Simulation summary

| compound | system | method | remark | O 1s BE shift (initial state only) vs. mean O BE of the defect-free film [eV] | O 1s binding energy shift in the initial-state approximation, relative to the same atom without the defect [eV] |
|---|---|---|---|---|---|
| low-density amorphous structure of InGaZnO$_{4}$ at 5.24 grams per cubic centimetre | O atom (bonded to 1 Ga and 2 Zn; 2.43 Å from the defect) at an O vacancy (charge +2; the missing O was bonded to 2 Ga and 1 Zn; nearest metals Ga at 1.8 Å, Ga at 2.0 Å, Zn at 2.3 Å, Zn at 3.0 Å and Zn at 3.7 Å) | DFT-r2SCAN | not checked against measurements; a learned potential made the glass; includes a lasting rearrangement of the glass; without the cell's charged background, about 0.2 eV higher per unit of positive charge; with the core hole its sign may differ | -0.02 | 0.22 |